orthorhombic CaZrO3, nitrogen at the oxygen position, Wyckoff 8d, x = 0.2, y = 0.56, z = 0.7, optimal growth conditions for forming this defect | r2SCAN with HSE06 band edges | defect formation energy at mid-gap: 1.64 eV
YCo2Ge2 (space group I4/mmm), (101) surface, ending in Y over Co and, on the other side, ending in Co over Ge | r2SCAN | mean surface energy γ: 1.85 J/m2 | mean direction-averaged surface stress (tensile positive): 0.2 N/m
Ba3SrCa2Te6 (space group C2/m), (512) surface, ending in BaCaTe2 (out of Ba3SrCa2Te6) over Ba2Ca2Te4 (out of Ba3SrCa2Te6) and Ba3SrCa2Te6, from the bulk band edges | HSE06 | electron affinity: 2.55 eV
RuPS (space group P21/c), Br on S's site | r2SCAN with HSE06 band edges | zero-phonon line (ZPL) for hole capture at q = 0: 0.84 eV | Franck–Condon shift for hole capture at charge 0: 0.20 eV | mean phonon energy ħω for hole capture at q = 0: 34 meV | HR factor S, lower limit (h⁺ capture, charge state 0): 5.8 | classical barrier for nonradiative hole capture in charge state 0: 0.50 eV | emission peak energy for radiative hole capture in charge state 0: 0.63 eV